Calculated properties

crystal	symmetry	system	theory	remark	result
Cr2GeMnSe6	No. 146	neutral native Cr interstitial (Cr_i), pure-element reservoirs, 30-atom supercell	DFT (r2SCAN)	-	E_f -1.36 eV
rock-salt NZr	No. 225	-	r2SCAN+SOC	-	density of states within about 0.4 eV of the Fermi energy 0.321 states/eV per atom
CrFeW	No. 74	-	hybrid DFT (HSE06)	-	density of states within about 0.4 eV of the Fermi energy 0.652 states/eV per atom
Co4FeHf	No. 216	neutral Fe-on-Hf antisite (Fe_Hf), pure-element reservoirs, 24-atom supercell	DFT (PBEsol)	-	E_f 2.32 eV
BaVF6	R-3m	In substituting for V, 25% In	AM05	-	net μ_spin per cell 2 Bohr magnetons; highest spin magnetic moment among all atomic sites 0.644 Bohr magnetons
O2Se	No. 26	Sb-on-Se substitution (Sb_Se) (site 2 of 2), 1 of 8 replaced	MVS	-	net μ_spin per cell 1 Bohr magnetons; highest spin magnetic moment among all atomic sites 0.271 Bohr magnetons
Se2Zr	No. 227	-	GFN1-xTB (tight binding)	-	mean atomic volume 26.4 Å³ per atom
(010)-oriented AsMo2S2 surface	No. 11	9.5 Å thin film	MS-PBEl	-	density of states within about 0.2 eV of the Fermi energy 0.368 states/eV per atom
Cu2Sn	No. 129	As-on-Sn substitution (As_Sn), 1 of 8 replaced	hybrid DFT (HSE06)	-	density of states within about 0.4 eV of the Fermi energy 0.258 states/eV per atom
CuHf4Pd	No. 123	-	DFT (LDA)	-	density of states within about 0.4 eV of the Fermi energy 0.648 states/eV per atom
(101)-oriented LiLuS2 surface	No. 141	9.5 Å thin film	N12	-	conduction band minimum below the vacuum level 2.90 eV
Ba3O7Rh2	No. 139	neutral Ba monovacancy (V_Ba) (12-fold site), calculated in a cell of 24 atoms	HSEsol	-	net μ_spin per cell 6.075 Bohr magnetons; highest spin magnetic moment among all atomic sites 0.755 Bohr magnetons
Cu2Pd2Sn	No. 12	-	SOGGA	-	density of states within about 0.4 eV of the Fermi energy 0.407 states/eV per atom
VPt4Pd2	C2/m	(001) surface, 12.2 Å film	hybrid DFT (HSE06)	-	electron work function 5.19 eV
AlMo4Nb8Ta3	No. 221	-	MS1	-	calculated band gap 0.00 eV
(010)-oriented AlIn3N3P surface	No. 8	7.1 Å thin film	HSEsol	-	calculated band gap 0.69 eV
Al5Ba5In	No. 187	neutral H in an interstitial position (H_i), calculated in a cell of 33 atoms	HISS	-	density of states within about 0.4 eV of the Fermi energy 0.482 states/eV per atom
CoHf6Zn2	No. 189	-	hybrid DFT (HSE06)	doubtful: it includes the strain energy of another functional's geometry	enthalpy of formation -0.10 eV/atom
V3Mo4	I4/mmm	(100) surface, 6.1 Å film	r2SCAN+SOC	doubtful: it includes the strain energy of another functional's geometry	surface energy 3.38 J m⁻²
Li2Na2PbSb2	-	(10-11) surface slab, about 8 Å thick, orientation given in the ordered crystal's axes, with silver in place of the outermost lithium	DFT (PBEsol)	-	valence band maximum below the vacuum level 3.97 eV
IrRh2Sc3Sn3	No. 189	-	hybrid DFT (HSE06)	doubtful: it includes the strain energy of another functional's geometry	enthalpy of formation -0.99 eV/atom
Au6CuIn2	No. 136	-	optB88-vdW	-	density of states within about 0.4 eV of the Fermi energy 0.251 states/eV per atom
Ir2CuZn5	I4/mmm	Rh substituting for Ir, 1 in 8	DFT (PBEsol)	-	energy of substitution -0.59 eV
(10-10)-oriented AsMgRu surface	No. 189	5.8 Å thin film	DFT (PBEsol)	-	density of states within about 0.2 eV of the Fermi energy 0.797 states/eV per atom